DFT results

When CaFeSb2O6 in R3 (on the lattice of CaFeBi2O6) is calculated with r2SCAN, the average nearest-neighbor distance ⟨dNN⟩ is 2.095 angstrom and the mean distance between the antimony site and the 6 closest atoms is 2.173 angstrom.

We ran MVS on Mn2 Se4 Sn1 in No. 121 and found that its effective mass of electrons is 0.59 m_e.

When Bi1 Fe2 La1 O6 in No. 148 is calculated with PET-OMat-S (machine-learned potential) (remark: not the ground state), the lowest zone-centre optic mode frequency (negative when imaginary) is 56.81 cm⁻¹.

We ran PBEsol+DMFT on Au4 Ni1 Pt5 in No. 123 and found that its long-time d-shell moment in the paramagnet (maximum over sites) is 0.436 μ_B, its largest instantaneous d-electron local moment is 1.058 μ_B and its mass enhancement m*/m is 1.282.

We ran MACE-MPA-0 (machine-learned potential) on ordered Sn0.25Ge0.5Si0.25S2 in No. 81 (remark: without LO-TO splitting) and found that its highest optical phonon frequency at Γ is 465 cm⁻¹.

We ran PBEsol on Mg1 Pb2 S1 Se2 in No. 36 (lattice parameters set to MgCd2SSe2 values) and found that its average nearest-neighbor distance ⟨dNN⟩ is 2.856 angstrom and its mean distance between the lead site and the 4 closest atoms is 3.056 angstrom.

We ran PBEsol+DMFT on Ir5CoAl4 in P4/mmm (-1% biaxial strain in the (001) plane) and found that its long-time d-shell moment in the paramagnet (maximum over sites) is 1.829 μ_B and its largest instantaneous d-electron local moment is 2.021 μ_B.

We ran r2SCAN-L on AgFeO2 in P63/mmc (spins parallel) and found that its largest atomic spin magnetic moment is 0.986 μ_B.

We ran r2SCAN on Fe4 Mn1 in No. 12 (ε_biax = +3.6% in the (001) plane) and found that its density of states within about 0.2 eV of the Fermi energy is 0.792 states/eV per atom, its spin polarization near the Fermi level is -46.35 % and its largest atomic spin magnetic moment is 3.304 μ_B.

When Ca4 Cu1 Pd1 Zn2 in No. 187 is calculated with HSE06+D3(BJ), the cell volume per atom is 27 Å³ per atom.

We ran rMS-RPBEl on Ba1 Ga3 H3 Ra2 Si3 in No. 146 (lattice parameters set to BaRa2Al3Si3H3 values) and found that its calculated VBM–CBM gap is 0.8 eV.

We ran DD-r2SCANH on CH7N7O4 in No. 7 (pressurized to 3 GPa) and found that its calculated VBM–CBM gap is 5.2 eV.

When HfFe5 in F-43m (+2% biaxial strain in the (001) plane) is calculated with PET-OMat-S (machine-learned potential), the strain energy is 7.449 meV atom⁻¹ and the mean in-plane stress σ∥ (positive = tensile) is 4.532 GPa.

We ran r2SCAN on Co1 Cu1 Sn1 in No. 107 (pressurized to 8 GPa) and found that its density of states within about 0.2 eV of the Fermi energy is 0.564 states/eV per atom, its average band velocity magnitude at EF is 4.240 10⁵ m/s, its spin polarization near the Fermi level is -34.24 % and its largest atomic spin magnetic moment is 0.938 μ_B.

When ordered NbMo0.5W0.5O5 in No. 115 is calculated with PBEsol, the E_form is -2.3 eV/atom.

When Ba2 Mn1 Se4 in No. 139 is calculated with HSE06 (remark: not the ground state), the calculated VBM–CBM gap is 0.0 eV.

We ran Stillinger-Weber (force field) on Hg2 Se2 Te1 Zn1 in No. 119 and found that its Hill-averaged shear modulus GH is 16.77 GPa, its Hill-averaged Young's modulus is 45.31 GPa, its c11 is 71.57 GPa, its c12 is 35.36 GPa, its c13 is 42.64 GPa and its c33 is 71.14 GPa.

When Au2 Cu1 Sn1 in No. 225 is calculated with LAK, the density of states within about 0.2 eV of the Fermi energy is 0.256 states/eV per atom and the average band velocity magnitude at EF is 9.423 10⁵ m/s.

We ran PBEsol+DMFT on Fe3Pt4Al in Pmmm and found that its calculated VBM–CBM gap is 0.0 eV.

When orthorhombic tricopper germanide (ε_biax = +1% in the (001) plane) is calculated with PET-MAD-S 1.6 (machine-learned potential), the strain energy is 1.353 meV atom⁻¹ and the mean in-plane stress σ∥ (positive = tensile) is 1.740 GPa.

We ran PET-OMat-S+D3(BJ) (machine-learned potential) on tetragonal perovskite potassium trifluoromanganate in No. 140 (+1.5% uniaxial strain parallel to [001]) (remark: not the ground state) and found that its strain energy is 0.915 meV atom⁻¹ and its stress along the uniaxial loading direction (positive for tension) is 1.277 GPa.

When Be1 Hg2 Te4 Zn1 in No. 160 is calculated with HSE06, the calculated minimum vertical band gap is 0.934 eV.

When ordered Hf0.25Zr0.75Sb0.5As0.5 in No. 156 is calculated with LDA (remark: doubtful), the density of states within about 0.2 eV of the Fermi energy is 0.264 states/eV per atom.

We ran rVV10 on C4H6N6O3 in No. 15 (pressurized to 1 GPa) (remark: doubtful) and found that its reciprocal of the direction-averaged inverse hole effective mass is 5.579 m_e.

We ran PBEsol on Co3 Cr2 in No. 139 and found that its density of states within about 0.2 eV of the Fermi energy is 1.198 states/eV per atom and its spin polarization near the Fermi level is -18.28 %.

When Ag1 Al2 Cu1 Te4 in No. 40 is calculated with r2SCAN, the E_form is -0.4 eV/atom.

We ran r2SCAN on Al1 B4 N5 in No. 44 and found that its cell volume per atom is 7 Å³ per atom.

When Ag4 Sr1 Zn1 in No. 187 (ε_biax = +3% in the (0001) plane) is calculated with rMS-RPBEl, the calculated VBM–CBM gap is 0.0 eV.

We ran r2SCAN+D3(BJ) on ordered VMo0.5W0.5S4 in No. 25 (lattice parameters set to Ta2MoWS8 values) and found that its density of states within about 0.4 eV of the Fermi energy is 0.481 states/eV per atom.

When Ga1 Gd4 Hg2 Pt1 in No. 47 is calculated with HSE06, the calculated VBM–CBM gap is 0.0 eV.

When O3 Sb1 Sc1 in No. 160 is calculated with PBEsol, the effective mass of electrons is 0.59 m_e.

When AgH4C2N3Te2 in No. 14 is calculated with r2SCAN+D3(BJ), the E_form is 0.0 eV/atom.